formula; space group; system; functional; remark; formation energy [eV per atom]
ordered Mg₀.₄Hg₀.₆Te₀.₅S₀.₃Se₀.₂; C2, no. 5; -; hybrid DFT (HSE06); -; -0.63
AlAsC₂Mn₄; P-6m2, no. 187; -; MACE-MPA-0 (machine-learned potential); -; -0.15
ordered Cd₀.₇₅Hg₀.₂₅Se₀.₅S₀.₅; Amm2, no. 38; -; hybrid DFT (HSE06); -; -0.62
A15 AuZr₃; Pm-3n, no. 223; -; revTPSS; doubtful: it includes the strain energy of another functional's geometry; -0.36
GaGeSe; R-3m, no. 166; freestanding sheet, 1 layer thick; rVV10; -; -0.32
Ca₂F₄O₃W; Cc, no. 9; -; DFT (r2SCAN); doubtful: it includes the strain energy of another functional's geometry; -3.33
YZnRhGe2; I-4m2; -; DFT (LDA); -; -0.71
Al₂SSeTe; Cc, no. 9; -; hybrid DFT (HSE06); -; -0.94